According to HSE06, KAlSe2 [I4/mcm] has a calculated band gap of 3.93 eV.

According to PBEsol, Sr23BeHf4O32 [Cm] has a density of 5.32 g/cm³ and an energy above competing phases of 47 meV/atom.

At the r²SCAN+rVV10 level, Sc8C3OS4 [R-3m] shows a surface energy of the lowest termination of the easiest face of 1.13 J/m² and a work function of the lowest termination of the easiest face of 2.74 eV.

At the DD-RSH-CAM, as a correction to r²SCAN level, the (33-1) surface of MgBe2Se3 [Cc] shows an electron affinity by DD-RSH-CAM of 2.78 eV and an ionisation energy by DD-RSH-CAM at the most stable face of 6.89 eV.